crystal & case & functional & remark & result \\
\hline
cubic yttrium oxide & substitutional F on the O site complexed with substitutional Ca on the Y site, in its lowest form at each charge & HSEsol & the supercell may bias an open shell's anisotropy; not checked against measurements & lowest principal value of the elastic dipole (positive if it expands the crystal) (charge +1, Fermi level at the valence band top) 2.3 eV; middle principal value of the elastic dipole (positive if it expands the crystal) (charge +1, Fermi level at the valence band top) 3.7 eV; highest principal value of the elastic dipole (positive if it expands the crystal) (charge +1, Fermi level at the valence band top) 4.7 eV \\
alpha-alumina & substitutional Mn on the Al site, charge -1, 5 unpaired electrons & PBEsol (partly with r²SCAN force constants) + T-matrix & not checked against measurements; the defect's scattering is probably a little low; a charged defect's resonance can depend on the cell's size; leaves out scattering by the defect's spin or reorientation & lowest resonant phonon-scattering frequency (sharp or broad, from the scattering phase shifts) 4.9 THz \\